First-principles data

compound  space group  theory  remark  E_form [eV per atom]
monoclinic ZnPb2Br5Cl  Cm  PBEsol+D3(BJ)  doubtful: it includes the strain energy of another functional's geometry  -1.08
tetragonal MgHfGa2  P4/mmm  DFT (PBEsol)  -  -0.37
monoclinic PbSi3C3Sn  Pm  PET-OMAD-S (machine-learned potential)  doubtful: it relaxed to a cell whose proportions differ from the given one's by over 8%  0.50
cubic ordered Cs0.5Rb0.5VAs2  F-43m  optB88-vdW  -  -0.27
orthorhombic Hf3GaN2  Immm  PET-OMAD-S (machine-learned potential)  -  -1.13
SnGe2Si5  P3m1  DFT (PBEsol)  -  0.08
tetragonal In2BP3  I-4m2  DFT (r2SCAN)  -  -0.04
rhombohedral Ba3Ca3Bi2SbH3  R32  SCAN+rVV10  -  -0.91